First-principles data

Q: What does r2SCAN give for an isolated sheet of CoO8Cl2 (R-3) (1-layer slab) (remark: doubtful: it includes the strain energy of another functional's geometry)?
A: The heat of formation is -0.15 eV per atom.

Task: estimate the r2SCAN result for Si_Ge in Hf3GeO8 (I-42m) (1 out of 4).
Answer: calculated width of the largest electronic gap close to EF 5.184 eV and calculated HOMO-LUMO energy gap ΔEHL 5.184 eV

Task: estimate the PET-MAD-S 1.6 (machine-learned potential) result for La4Pd4ZnSn3 (Pm).
Answer: heat of formation -0.91 eV per atom

Q: What does optB88-vdW give for WPt5 (010) (Cmmm) (17.6 Å slab) (remark: doubtful: it includes the strain energy of another functional's geometry)?
A: The surface formation energy is 1.94 J m⁻².

Q: What does r2SCAN give for RhPt2B (Pmmn)?
A: The a-axis lattice constant is 2.794 Å, the b lattice parameter is 7.782 Å, the unit-cell edge length c is 4.808 Å, the ρ_calc is 16.01 g/cm³, the mean nearest-neighbour distance is 2.130 Å and the closest atom–atom distance is 2.085 Å.

Q: What does r2SCAN give for AuAg3 (001) (Cmcm) (4.7 Å slab)?
A: The density of states N(E) averaged over approximately EF ± 0.2 eV is 0.264 states/eV per atom.

Task: estimate the PBE0 result for Ge6TeSeS4 (Cm) (remark: doubtful: it includes the strain energy of another functional's geometry).
Answer: energy of mixing ΔE_mix (reference states: Ge6TeSe5 and Ge6TeS5, both in space group Cm) -0.226 meV atom⁻¹

Q: What does HSE06 give for SrIn2I4 (C2/m)?
A: The atomic volume is 46.3 Å³ per atom.

Task: estimate the LDA+U result for Au_Sn in ilmenite cadmium metastannate (1 out of 8).
Answer: total magnetic moment per cell 0.928 μ_B and largest atomic spin magnetic moment 0.306 μ_B

Task: estimate the r2SCAN result for Sn substituting for Si in ZrNi2Si2 (I4/mmm) (1 in 10).
Answer: a-axis lattice constant 3.794 Å, unit-cell edge length c 9.737 Å, average nearest-neighbor distance at the 5-coordinate dopant site 2.465 Å and relative change in volume per atom 3.363 %

Task: estimate the BEEF-vdW result for IrAl2 (001) (Cmcm) (23.1 Å slab).
Answer: density of states N(E) averaged over approximately EF ± 0.2 eV 0.272 states/eV per atom

Task: estimate the HSE06 result for BaCa (001) (P4/nmm) (9.0 Å slab) (remark: doubtful: it includes the strain energy of another functional's geometry).
Answer: surface formation energy 0.29 J m⁻²

Task: estimate the HSE06 result for the (11-20) surface of Al3B2As5 (R3m) (5.6 Å film).
Answer: surface formation energy 0.59 J m⁻²

Q: What does r2SCAN give for Lu_Sr^{×} in strontium lutetium oxide (Cmcm) (simulation box of 28 atoms)?
A: The average outward movement of the atoms coordinating the defect site is -0.193 Å and the maximum host-atom displacement is 0.263 Å.

Task: estimate the HSE06 result for Al_In^{×} (10-fold site) in In5Al (Fmmm) (simulation box of 24 atoms).
Answer: density of states N(E) averaged over approximately EF ± 0.4 eV 0.408 states/eV per atom

Q: What does B3PW91 give for V_Cs^{×} in CsGdS2 (P63/mmc) (simulation box of 32 atoms)?
A: The calculated HOMO-LUMO energy gap ΔEHL is 0.000 eV, the total magnetic moment per cell is 55 μ_B and the largest atomic spin magnetic moment is 6.853 μ_B.